Calculated properties

adsorbed CCCCC on the Si-terminated (011) surface of MnP-type RhSi (axis convention b < a < c) / rev-vdW-DF2 / net Bader charge on the adsorbate -2.24 e / work function change on adsorption (one adsorbate per 1.58 nm²) 0.11 eV / highest harmonic wavenumber of the adsorbate 1845 cm-1
clean Ru(0001), reaction Ru(EtCp)2 → C14H17Ru* + H* (by C-H scission; Ru(EtCp)2 = bis(ethylcyclopentadienyl)ruthenium) at a full inhibitor layer of butylamine (bound by BuNH2 → C4H10N* + ½ H2; 2.5 per nm²), slab cell with a surface area of 1.57 nm² / optB88-vdW//r2SCAN+rVV10 (remark: not checked against measurements; an unconfirmed saddle) / transition-state energy (relative to the separated reactants) 0.31 eV / activation barrier (from the adsorbed state) 1.35 eV / shift of the transition-state energy by the inhibitor (inhibited less uninhibited surface, each at its best site) 1.99 eV
diffusion of the Si vacancy in bulk Pnma NiSi / RPBE (remark: the same calculation in r2SCAN missed its lab check) / migration barrier 0.88 eV
gas-phase dissociative electron attachment e⁻ + GaMe2(OAc) → GaMe(OAc) + CH3⁻ / r2SCAN-D4//ωB97X-D3(BJ) (remark: not checked against measurements) / thermochemical threshold energy at 0 K 3.20 eV
C in Fd-3m, No. 227, oxygen replacing carbon at the Shockley partial of 90° character, Burgers vector 1/6⟨112⟩, line along ⟨110⟩, glide plane (111), core structure: glide set, with the double-period reconstruction, one defect per 10.1 Å of line / HSE06 on r2SCAN geometries (remark: the same calculation in r2SCAN missed its lab check in Si) / binding energy to the dislocation (positive if they attract, charge 0) 3.23 eV / binding energy to the dislocation (positive if they attract, charge +1) 2.35 eV / binding energy to the dislocation (positive if they attract, charge -1) 4.21 eV
Hf0.5Zr0.5O2 (polar orthorhombic Pca2₁) doped with Dy on 6.25% of the cation sublattice and charge-balanced by vacancies on 1.56% of O sites, 0 GPa, Hf15Zr15Dy2O63 quasirandom supercell, single configuration / r2SCAN meta-GGA (remark: not checked against measurements) / Hill bulk modulus 207 GPa / Hill shear modulus 102 GPa
sapphire (Al2O3), hydrogen–vacancy complex (H_i–Vac_O), charge -1, C1 symmetry, local vibrational mode: the 3rd highest of 3 / HSE06 at r2SCAN's lattice / harmonic wavenumber 955 cm-1
single gas-phase pair of neutral Br and Rh atoms, lowest electronic state found, relative to the separated-atom limit / scalar-relativistic ωB97M-V (remark: not checked against measurements) / interaction energy (0.9 Å apart) 289.3 eV / interaction energy (1 Å apart) 179.0 eV / interaction energy (1.1 Å apart) 110.8 eV / interaction energy (1.2 Å apart) 68.64 eV / interaction energy (1.3 Å apart) 42.29 eV / interaction energy (1.4 Å apart) 25.68 eV
an adlayer of CH on Hf/N-terminated HfN(100), 1.03 nm² cell / r2SCAN+rVV10//rev-vdW-DF2 (remark: not checked against measurements; the program warned about an electronic state) / mean formation energy per adsorbate (1.0 per nm², against CH4(g) and H2(g)) 2.09 eV / mean formation energy per adsorbate (5.8 per nm², against CH4(g) and H2(g)) 1.93 eV / mean formation energy per adsorbate (7.8 per nm², against CH4(g) and H2(g)) 1.91 eV / mean formation energy per adsorbate (8.8 per nm², against CH4(g) and H2(g)) 1.98 eV / mean formation energy per adsorbate (9.7 per nm², against CH4(g) and H2(g)) 2.10 eV
the gas-phase ion-pair formation e⁻ + 1,3,5-C6H3F3 → C6H2F3⁺ (SMILES Fc1[c]c(F)cc(F)c1) + H⁻ + e⁻, parent molecule: 1,3,5-trifluorobenzene / r2SCAN-D4//ωB97X-D3(BJ) (remark: not checked against measurements) / thermochemical threshold energy at 0 K 13.48 eV
amorphous In-Zn oxide (In:Zn = 1:5), Zn atom (bonded to 3 O; to 4 O without the defect; 2.76 Å from the defect) at an O vacancy holding one H (charge -1; as H on metal; the missing O was bonded to 4 Zn; nearest metals Zn at 1.8 Å, Zn at 1.9 Å, Zn at 2.2 Å, Zn at 2.8 Å and Zn at 3.4 Å) / LAK on r2SCAN geometries (remark: such values missed their lab check; a learned potential made the glass; it may ionize in a larger cell; metals trap two of the electrons, and in HSE06 such forms are almost never as stable as charge +1) / quadrupole coupling C_Q of ⁶⁷Zn 51.0 MHz
gaseous Ru(hfac)2, hfac: hexafluoroacetylacetonato / ωB97M-V//PBE0-D3(BJ) / energy of the singlet relative to the triplet 49.0 kJ/mol